Computed values

Crystal, Case, Method, Remark, s contribution to the local spin moment in the PAW sphere [electrons], p spin population ρ_p inside the atom's PAW sphere [electrons], d spin density integrated over the atom's PAW sphere [electrons]
low-density amorphous structure of InGaZnO4 at 5.53 grams per cubic centimetre, "In atom (neighbours O at 2.11, 2.19, 2.21 and 2.38 Å; H at 2.10 Å; nearest metal Ga at 3.03 Å; 1.94 Å from the defect) with the most spin in its sphere at an O vacancy holding one H (charge 0; as H on metal; the missing O was bonded to 2 In and 1 Ga; nearest metals In at 1.9 Å, Ga at 2.0 Å, In at 2.2 Å, Zn at 3.9 Å and Zn at 3.9 Å)", LAK on r2SCAN geometries, a learned potential made the glass; this form is never the stable one in HSE06, 0.082, 0.057, 0.006